Compound & Case & Method & Remark & Valence band edge shift due to doping (lowest split component) [eV] & Spectral weight w of the lowest-lying state split from the VB edge [%] & Doping-induced shift of the second-lowest VBM-derived level [eV] & Second-lowest-sublevel spectral weight of the split valence band edge E$_v$ [%] & Shift upon doping of the third-lowest split VB-edge level [eV] & Weight of the third-lowest level split from the VBM [%] \\
\hline
InGaZnO$_4$ in the R3m structure with 25% Ge occupancy of the Zn positions (dopant density 3.1×10²¹ cm⁻³) & crystalline, separate Ga and Zn layers, periodic dopants (q = 0, site sym. m), undoped r2SCAN cell, w/o SOC & TASK on r2SCAN geometries & not checked against measurements; the host is distorted throughout the cell; the valence band edge is ill-defined & -0.578 & 7 & -0.400 & 10 & 0.072 & 10 \\